Calculated properties

formula	symmetry	case	method	remark	result
Au5Cu6Zn(0 0 1) surface	Immm, no. 71	11.8 Å film	PBEsol	doubtful	density of states within about 0.2 eV of the Fermi level 0.347 states/eV per atom
Ti3TaMo8(0 0 1) surface	Immm, no. 71	4.8 Å film	r2SCAN+SOC	-	density of states within about 0.2 eV of the Fermi level 1.359 states/eV per atom
CaIrSn3(1 0 0) surface	I4mm, no. 107	7.1 Å film	r2SCAN	doubtful: the cells may differ in a second way, such as a distortion that only some of them made, so their differences needn't come from the stated change	density of states within about 0.2 eV of the Fermi level 0.506 states/eV per atom
MgIn4Ga4(0 0 1) surface	I4/mmm, no. 139	9.4 Å film	GAM	doubtful	density of states within about 0.2 eV of the Fermi level 0.382 states/eV per atom
W4Mo3	R3m	(11-20) surface, 8.9 Å film	PBEsol	-	density of states within about 0.2 eV of the Fermi level 0.823 states/eV per atom
Mg4IrCu	P4/mmm, no. 123	-	vdW-DF	-	density of states within about 0.2 eV of the Fermi level 0.302 states/eV per atom
V6Mo(11-20) surface	R-3, no. 148	16.7 Å film	r2SCAN+SOC	-	density of states within about 0.2 eV of the Fermi level 1.408 states/eV per atom
Ir2In3	-	(0001)-oriented film, about 11 Å thick	rev-vdW-DF2	-	density of states within about 0.2 eV of the Fermi level 0.546 states/eV per atom
V5RhPt4(1 0 1) surface	P4/mmm, no. 123	10.6 Å film	r2SCAN	-	density of states within about 0.2 eV of the Fermi level 0.925 states/eV per atom
PdAuIn4(1 0 1) surface	P4/mmm, no. 123	7.4 Å film	vdW-DF3-opt2	-	density of states within about 0.2 eV of the Fermi level 0.401 states/eV per atom
V7Cr(1 0 0) surface	I4/mmm, no. 139	4.2 Å film	PBEsol	-	density of states within about 0.2 eV of the Fermi level 1.583 states/eV per atom
NiCu8(0 0 1) surface	I4/mmm, no. 139	3.6 Å film	PBEsol	-	density of states within about 0.2 eV of the Fermi level 0.472 states/eV per atom
TiMn2Ga5	I4/mmm	(100) surface, 7.6 Å film	vdW-DF-C09	-	density of states within about 0.2 eV of the Fermi level 0.596 states/eV per atom; spin polarisation near the Fermi level -8.73 %; largest spin moment on one atom 3.117 μB
Sc2TiRu3Si3(0 1 0) surface	Amm2, no. 38	11.6 Å film	rev-vdW-DF2	-	density of states within about 0.2 eV of the Fermi level 0.646 states/eV per atom
La2Pd6P(0001) surface	R-3m, no. 166	11.3 Å film	r2SCAN	-	density of states within about 0.2 eV of the Fermi level 0.344 states/eV per atom
CaZn2AlSi	-	(100)-oriented film, about 12 Å thick ({100} on the underlying tetragonal axes), with Ba for the outermost Ca	r2SCAN	doubtful	density of states within about 0.2 eV of the Fermi level 0.326 states/eV per atom